DFT (PBE) predicts that FePt2Cu in Pmmm (-1% uniaxial strain along [010]) has a density of electronic states g(E) within roughly 0.4 eV on either side of the Fermi level of 0.678 states/eV per atom and a maximum atom-resolved spin moment of 3.165 μ_B.

r2SCAN meta-GGA predicts that β-quartz SiO2 (uniaxial strain ∥ [1-100]: +3%) has a strain averaged over the two transverse directions of -0.980 %.